Simulation summary

r2SCAN gives a neutral Ti interstitial (Ti_i) in Pb2ZrTiO6 in Pm, #6 (calculated in a cell of 30 atoms) a largest displacement magnitude among host-lattice atoms of 0.867 Å. PET-OMAD-S+D3(BJ) (machine-learned potential) predicts that HfSn2S5Se in Cm, #8 has a Hill-averaged shear modulus GH of 25.98 GPa, a Young's modulus (Voigt–Reuss–Hill average) of 64.72 GPa and a Hill-averaged Poisson ratio of 0.246. PBEsol gives the (001) surface of YNbO4 in P2/c (7.9 Å film) a nearest-neighbor distance averaged over all atoms of 1.933 Å, a film thickness t from the outermost nuclear positions of 7.203 Å and a closest atom–atom distance of 1.832 Å. PBE+D3(BJ) predicts that a 2D sheet of ReSSe in P-3m1, #164 (2 ML) has a nearest-neighbor distance averaged over all atoms of 2.441 Å, a distance between the outermost atomic planes of 9.939 Å and an average layer spacing d_avg of 6.379 Å. PBEsol gives the (11-20) surface of HfSiC2 in R3m (8.2 Å film) a nearest-neighbor distance averaged over all atoms of 1.928 Å, a film thickness t from the outermost nuclear positions of 6.902 Å and a closest atom–atom distance of 1.809 Å. LDA gives monoclinic In2Ge2O7(110) (5.3-Å-thick slab) a conduction band minimum below the vacuum level of 6.14 eV. PBE predicts that epsilon-Ti2N(100) in P4_2/mnm, #136 (9.9-Å-thick slab) has a specific surface energy of 2.78 J/m². PBEsol predicts that Al3InAsSb3 in R3m has a mass per unit volume of 4.596 g/cm3, a nearest-neighbor distance averaged over all atoms of 2.587 Å, a unit-cell edge length a of 8.655 Å, a unit-cell edge length c of 10.63 Å, a mean interatomic distance between indium and its 4 nearest neighbouring atoms of 2.746 Å and a mean interatomic distance between aluminum and its 4 nearest neighbouring atoms of 2.624 Å. PET-OMAD-S (machine-learned potential) gives CaN2(100) in I4/mmm, #139 (3.6-Å-thick slab) a specific surface energy of 0.65 J/m². PBEsol gives Ga2Al3P4As(010) in Cm, #8 (5.8-Å-thick slab) a conduction band minimum below the vacuum level of 5.18 eV. PBE gives ordered Mg0.5Zn0.5Te in P-4m2, #115 a mean clamped-ion dielectric constant of 7.072 and a mean long-wavelength refractive index of 2.659. MACE-MPA-0 (machine-learned potential) gives a neutral C-site vacancy (VC) (next to 3 Ge and 1 Si) in ordered Ge0.5Si0.5C in P6_3mc, #186 (32 atoms per supercell, pure elements as reference) a defect formation enthalpy ΔHf of 1.93 eV.